DFT results

[rev-vdW-DF2] CH₃CH₂CH₂CH₂ adsorbed on the Ir(211) surface: d_min(C–Ir), adsorbate C to surface Ir = 2.10 Å, d_min(H–Ir), adsorbate H to surface Ir = 1.84 Å, d_C–H of the adsorbed species = 1.21 Å, C–C bond length in the adsorbate = 1.53 Å